First-principles data

* Co9Ga8Sb2 in I4/mmm: r2SCAN meta-GGA density ρ 8.75 g/cm³, formation energy with respect to competing phases 64 meV atom⁻¹, cohesive energy per atom 3.82 eV/atom, density of states at the Fermi level 0.32 per eV per atom
* NaTi2W7Si18N36 in P-6m2, (0001) surface: r2SCAN meta-GGA E_surf 0.10 J m⁻²
* SiS2 in C2/c: DD-r²SCANH difference between the lowest direct and fundamental band gaps (E_dir − Eg) in DD-r2SCANH 0.22 eV
* ZnGa2GeN4 in P-42m: r2SCAN meta-GGA ΔEf -0.44 eV/atom